[r²SCAN+D3(BJ)] GeSeTe (Pmm2, No. 25), freestanding sheet, 1-layer-thick film: formation energy per atom = 0.0 eV/atom
[r²SCAN] Sc6Sb5Te (C2/m): density of states N(E) averaged over approximately EF ± 0.4 eV = 0.269 states/eV per atom
[PBEsol] CaNiIn2 (Cmcm, No. 63), (001) surface plane, film 3.8 angstroms in thickness: electron work function = 3.8 eV
[PBEsol] PdCu5Zn6 (Cmmm, No. 65): atomic volume = 13 Å³/atom
[MACE-MPA-0 (machine-learned potential)] V2Sn (I4/mmm, No. 139), (101) surface plane, film 15.2 angstroms in thickness: surface energy γ = 1.7 J m⁻²
[MACE-MPA-0 (machine-learned potential)] CuMnBr6 (C2/m, No. 12), Fe dopant on a Cu site, 1 in every 4 substituted (remark: doubtful: it includes the strain energy of another functional's geometry): substitution energy E_sub = -1.0 eV
[HSE06] Sr2RhPt3Si4 (P-4m2), Eu substituting for Sr, 1 in 8: substitution energy E_sub = -0.3 eV
[PBEsol] Ba6Mg2In (Fmmm, No. 69), (001) surface plane, film 9.1 angstroms in thickness: surface energy γ = 0.4 J m⁻²
[r²SCAN+SOC] Ca2AgZn3Sn4 (C222), Pb substituting for Sn (site 2 of 3), 1 in 12 (remark: doubtful: it includes the strain energy of another functional's geometry): substitution energy E_sub = 0.2 eV
[MS-B86bl] LaPtAuAl2 (P4/nmm, No. 129), (100) surface plane, film 8.7 angstroms in thickness: density of states N(E) averaged over approximately EF ± 0.2 eV = 0.629 states/eV per atom
[rVV10] WMoSe2Te2 (Cm, No. 8), freestanding sheet, 3 monolayers (remark: doubtful): valence band maximum below the vacuum level = 4.9 eV
[r²SCAN] In4Al3Sb7 (Cm, No. 8), neutral O at an interstitial site, calculated in a cell of 42 atoms: greatest distance moved by any host atom = 1.069 Å
[LDA] Sc2ZnGa (P4/mmm, No. 123), Sn dopant on a Ga site, 1 in every 8 substituted (remark: doubtful: it includes the strain energy of another functional's geometry): substitution energy E_sub = 0.1 eV
[rev-vdW-DF2] Bi3SeS3 (P21/m, No. 11), (010) surface plane, film 3.8 angstroms in thickness (remark: doubtful: it includes the strain energy of another functional's geometry): surface energy γ = 0.3 J m⁻²
[r²SCAN+rVV10] PtS2 (Pbca), sheet, 3 layers: E_vac − E_CBM = 3.9 eV
[HSE06] Zr2Pd4ZnAl (P-3m1, No. 164), (10-10) surface plane, film 11.1 angstroms in thickness: calculated band gap Eg = 0.0 eV
[optB88-vdW] Fe2P2O7 (C2/m), (010) surface, 4.0 Å film: net spin moment = 0.7 Bohr magnetons per atom
[r²SCAN] La5Pd2Ga (Fmmm, No. 69): a-axis lattice constant = 11.54 Å, lattice constant b = 11.54 Å, length of lattice vector c = 13.67 Å
[r²SCAN+rVV10] TaSnS3Se (P3m1), Ga substituting for Sn, 1 in 4: density of states N(E) averaged over approximately EF ± 0.4 eV = 0.354 states/eV per atom
[WC] NbMo5 (C2/m, No. 12), (010) surface plane, film 6.7 angstroms in thickness (remark: doubtful): density of states N(E) averaged over approximately EF ± 0.2 eV = 1.008 states/eV per atom
[PET-OMat-S (machine-learned potential)] VZrCN (R-3m, No. 166), neutral Zr-on-vanadium antisite defect, pure-element reservoirs, 32-atom supercell: formation energy = -1.4 eV
[PBEsol] W4B3, (010) film, about 8 Å thick: density of states N(E) averaged over approximately EF ± 0.2 eV = 0.571 states/eV per atom
[HSE06] Ca6ZnAl (I4/mmm, No. 139), (100) surface plane, film 13.2 angstroms in thickness: calculated band gap Eg = 0.0 eV
[HSE06] CaZn2Al2 (P4/nmm, No. 129), (110) surface plane, film 4.1 angstroms in thickness (remark: doubtful: it includes the strain energy of another functional's geometry): surface energy γ = 1.0 J m⁻²